## PNO in Cc, under biaxial strain of +1% in the (001) plane
DSH results
theoretical Eg (direct): 9.041 eV

## Cd₂SnPbGe₂P₂As₂ in P1, under biaxial strain of -1.6% in the (100) plane
r2SCAN results
frequency of the lowest Γ-point optical mode (negative values denote imaginary frequencies): 35.12 cm^-1

## SrMg2InSn in I4mm
PBEsol results
D(E) averaged from about 0.2 eV below to about 0.2 eV above EF: 0.263 states/eV per atom
G_Hill: 27.66 GPa
Hill-averaged Young's modulus: 67.71 GPa
elastic modulus C11: 70.61 GPa
elastic modulus C12: 23.67 GPa
elastic modulus C13: 23.27 GPa

## RhPt₄Al₅ in P4/mmm
PET-OMat-S (machine-learned potential) results
G_Hill: 28.02 GPa
Hill-averaged Young's modulus: 79.97 GPa
elastic modulus C11: 184.5 GPa
elastic modulus C12: 180.2 GPa
elastic modulus C13: 179.5 GPa
elastic modulus C33: 196.3 GPa

## CoNi3 in I4/mmm
r2SCAN results
cell volume per atom: 10.5 Å³/atom

## CuSbS in Pmn21
HSE06 results
frequency of the lowest Γ-point optical mode (negative values denote imaginary frequencies): 55.58 cm^-1

## AgInCl₄ in I4̄, under 3 GPa
r2SCAN results
frequency of the lowest Γ-point optical mode (negative values denote imaginary frequencies): 33.60 cm^-1
mean clamped-ion dielectric constant: 3.354
n∞ (orientational average): 1.831

## MgSc2SnO6 in R3, at 8 GPa
PBEsol results
cell volume per atom: 10.9 Å³/atom

## AuGaTe₂ in I4̄2d
LDA results
frequency of the lowest Γ-point optical mode (negative values denote imaginary frequencies): 17.20 cm^-1

## ordered Sn₀.₂₅Si₀.₇₅ in Imm2, uniaxial strain ε = -0.8% along [001]
r2SCAN+rVV10 results
cell volume per atom: 23.1 Å³/atom

## CaMgZn₂Al in I4̄m2, under biaxial strain of +1.5% in the (001) plane
SOGGA results
frequency of the lowest Γ-point optical mode (negative values denote imaginary frequencies): 105.3 cm^-1

## Sb₂S₂Se in R3̄m, under 1.5 GPa
LDA results
frequency of the lowest Γ-point optical mode (negative values denote imaginary frequencies): 65.97 cm^-1

## Mg6La4CuAg in Fmm2
PET-OMAD-S (machine-learned potential) results
cell volume per atom: 25.4 Å³/atom

## Ca₃Cd₂ in Immm
HISS results
cell volume per atom: 33.2 Å³/atom

## MoTaAlC in P63mc
PET-OMat-S (machine-learned potential) results
formation energy: -0.38 eV per atom

## Sc2SeS in R-3m
LDA results
frequency of the lowest Γ-point optical mode (negative values denote imaginary frequencies): 181.8 cm^-1

## BaSrTa4O12 in P2/m
PBEsol results
cell volume per atom: 13.5 Å³/atom

## ordered Ba₀.₂Ca₀.₈Te in C2/m, under biaxial strain of -1.5% in the (001) plane
MACE-MPA-0 (machine-learned potential) results
strain-induced change in total energy: 3.624 meV/atom
direction-averaged in-plane stress σip (positive for tension): -1.121 GPa

## Ta2Ti2GeSi in P4mm
PBEsol results
remark: doubtful
intraband plasma energy for polarisation parallel to the c axis: 2.832 eV

## Mg₄NbVAs₆ in Cm
r2SCAN results
frequency of the lowest Γ-point optical mode (negative values denote imaginary frequencies): 49.60 cm^-1

## CuAlSTe in Cc
rSCAN results
theoretical band-gap energy: 1.80 eV

## silver(I) fluoride in I4/mmm
v2-sregTM results
D(E) averaged from about 0.2 eV below to about 0.2 eV above EF: 0.292 states/eV per atom
mean Fermi speed: 2.259 10⁵ m/s

## Ga₃AlAs₃Sb in R3m
PBEsol results
remark: without LO-TO splitting
highest Γ-point phonon frequency: 336 cm^-1

## Nb₄MoWC₂N₄ in Cm
PET-MAD-S 1.6 (machine-learned potential) results
G_Hill: 182.4 GPa
Hill-averaged Young's modulus: 444.7 GPa
highest Γ-point phonon frequency of the simulation cell: 683.0 cm^-1
alloy formation enthalpy from the Amm2 parent compounds Nb₂WCN₂ and Nb₂MoCN₂: 1.191 meV/atom
Poisson's ratio (Voigt–Reuss–Hill average): 0.219
aggregate compressional wave velocity VP: 7.365 km/s